Simulation summary

At the HSE06 level, NaCeSnCl6 in P-31c shows a magnitude of the largest Ce magnetic moment within atomic spheres of 0.98 μ_B.